Calculated properties

The N_O-Zr_Al complex in sapphire (Al2O3) (charge -1, spin 1/2, about C1 symmetry, nucleus: Al with 6 O at 1.80 to 2.02 Å, 3.21 Å from the atom with the most spin) was studied in PBEsol on HSE06 geometries, where its quadrupole coupling eQVzz/h of ²⁷Al equals -4.55 MHz and its net spin on the atom (in its Voronoi cell) equals 0.009 electrons.